First-principles data

1. Ca5Ge3O11 (P-1, triclinic): r²SCAN+D3(BJ) formation energy -2.77 eV atom⁻¹
2. Sr3Sb2S4Te2 (R-3m, rhombohedral): r²SCAN+D3(BJ) cell parameter a 4.214 angstrom, c-axis lattice parameter 61.25 angstrom
3. La2Ag3CuSn4 intermetallic (P-4m2, tetragonal): vdW-DF2 density of states within about 0.4 eV of the Fermi energy 0.415 states/eV per atom
4. chalcopyrite GaCuTe2, substitutional Ag impurity at the Cu site (Ag_Cu), 25% Ag substitution: sX-LDA computed widest DOS gap near the Fermi level E_F 1.312 eV, computed gap between the highest occupied and lowest unoccupied levels 1.312 eV [experimental value: undoped GaCuTe2 (chalcopyrite, I-42d): band gap 1.23 eV]
5. ScGeTe3, sheet: DFT-r2SCAN cell parameter a 3.964 angstrom, b lattice parameter 7.323 angstrom, thickness d from the bottommost to the topmost atom 7.013 angstrom
6. Au5CuSn6 intermetallic (P-31m, trigonal), (11-20) facet, 11.2 Å thick layer: DFT-HSE06 electron work function 4.41 eV
7. potassium rubidium bromide KRb5Br6 (Cm, monoclinic): DFT-PBEsol electron effective mass m* 0.37 m0
8. CaMg2PBi (P3m1), (11-20) surface, 4.5 Å film: AM05 conduction band minimum below the vacuum level 2.68 eV
9. HfTa2Cr8Al intermetallic (P3m1, trigonal), substitutional Zr impurity at the Ta site (Zr_Ta) (next to 12 Cr, 3 Hf and 1 Ta), substituted fraction x = 1/6: optPBE-vdW (remark: doubtful: it includes the strain energy of another functional's geometry) energy of substitution 0.37 eV
10. CaCu2Al2 intermetallic (P4/nmm, tetragonal), (100) facet, 8.3 Å thick layer: DFT-HSE06 electron work function 3.81 eV
11. ordered Zr0.5Ti1.5Ge (I4mm, tetragonal): PET-MAD-S 1.6 (machine-learned potential) mean atomic volume 17.3 Å³/atom
12. Ru5Ni intermetallic (R32, rhombohedral): PET-OMat-S (machine-learned potential) lowest zone-centre optic mode frequency (negative when imaginary) 144.6 cm-1